Computed values

[revTPSS] B4C2SeS, sheet (remark: doubtful): CBM depth below vacuum = 3.28 eV
[PBEsol+D3] 2H-GaSb, (11-20) facet, 8.6 Å thick film: CBM depth below vacuum = 3.72 eV [expt.: GaSb (zinc blende, F-43m): electron affinity 4.06 eV]
[HSE06] brookite TiO2 in Pbca, no. 61, (010) facet, 9.3 Å thick film: CBM depth below vacuum = 4.85 eV [expt.: TiO2 (phase not stated): electron affinity 3.9 eV]
[HSE06@PBE] α-CaH2, (010) facet, 5.4 Å thick film: CBM depth below vacuum = 0.88 eV